{"compound": "L12 TiPt3", "system": "Y dopant on a Ti site, 1/8 substitution", "method": "r2SCAN-L", "DOS within ~0.4 eV of EF [states/eV per atom]": 0.518}
{"compound": "tetragonal Ba2Sr4Bi3O2", "space_group": "I4/mmm, no. 139", "method": "HSE06", "DOS within ~0.4 eV of EF [states/eV per atom]": 0.512}
{"compound": "hexagonal La2PdCuGe2", "space_group": "P-6m2, no. 187", "system": "neutral Pd interstitial, calculated in a cell of 24 atoms", "method": "HSE12", "DOS within ~0.4 eV of EF [states/eV per atom]": 0.333}
{"compound": "TiCoAs", "space_group": "Pnma", "system": "V substituting for Ti, 1 in 8", "method": "HSEsol", "DOS within ~0.4 eV of EF [states/eV per atom]": 0.335, "DOS spin polarization near EF [%]": -11.82, "total magnetic moment per cell [μB]": 3.565, "maximum spin magnetic moment on a single atom [μB]": 1.283}